Calculated properties

orthorhombic Ir₂WNb (space group No. 47)
functional: DFT (r2SCAN)
mean atomic volume: 15.3 Å3/atom

AgCoPaO4 (space group Imma)
functional: r2SCAN+U
mean atomic volume: 14.1 Å3/atom

tetragonal SnPt₆Ge (space group No. 123)
functional: DFT (r2SCAN)
mean atomic volume: 15.8 Å3/atom

CsBaPuCl6 (space group P-31c)
functional: r2SCAN+rVV10
mean atomic volume: 38.3 Å3/atom